A surface Ir atom (bonded to H and 9 Ir, and to C of the adsorbate; 0.3 Å above the adsorbate-free surface's top heavy atom) beside the adsorbed product of the step C5H5* → C5H4* + H* (earlier: Cp is adsorbed alone) on clean Ir(111) surface (areal coverage of 0.98 per square nanometer) was studied in RPBE ΔSCF on r2SCAN+rVV10 geometries (remark: its lab check passed, but had no case like this; the product may have lower forms), where its Ir 4f7/2 core-level binding energy relative to E_F (calibrated against one experimental peak) equals 60.59 eV and its XPS chemical shift of Ir 4f7/2 from the substrate component equals -0.22 eV.